DFT results

With r2SCAN molecular dynamics, we obtain for one impact of a neutral 14.3 eV Xe atom on bare Pt(111) (incident at 45° from the normal, on a line that passes 0.97 Å from Pt at the top and 1.34 Å from Pt at the top, slab at 0 K, depths below the host's highest atom, negative above it) (remark: one trajectory, not a mean) a slab kinetic energy at 1.3 fs of 0.00 eV, a slab kinetic energy at 16.5 fs of 0.00 eV, a slab kinetic energy at 30.6 fs of 0.00 eV, a slab kinetic energy at 44.7 fs of 0.00 eV, a slab kinetic energy at 59 fs of 0.01 eV and a slab kinetic energy at 73.8 fs of 0.10 eV. With r2SCAN molecular dynamics, we obtain for one impact of a neutral 5 eV F atom on bare W(110) (incident along the normal, aimed at a point 0.1 Å from the highest W atom, on a line that passes 0.10 Å from W at the top and 1.48 Å from W 2.1 Å below the top, slab at 0 K, depths below the host's highest atom, negative above it) (remark: the total energy wasn't well conserved; one trajectory, not a mean) a slab kinetic energy at 41.4 fs of 1.21 eV and a slab kinetic energy at 86.4 fs of 0.41 eV. Calculations on one impact of a neutral 15 eV Ar atom on Si(100)-2×1 fully covered by Br-Si-Si-Br dimers (incident along the normal, aimed at a point 0.1 Å from the highest atom, which is Br, on a line that passes 0.10 Å from Br 2.1 Å above the top and 0.70 Å from Si at the top, slab at 0 K, depths below the host's highest atom, negative above it) with r2SCAN molecular dynamics (remark: one trajectory, not a mean) yield a slab kinetic energy at 1.3 fs of 0.00 eV, a slab kinetic energy at 8.9 fs of 0.00 eV, a slab kinetic energy at 16.6 fs of 0.01 eV, a slab kinetic energy at 24.8 fs of 0.23 eV, a slab kinetic energy at 33 fs of 3.56 eV and a slab kinetic energy at 48.1 fs of 9.70 eV.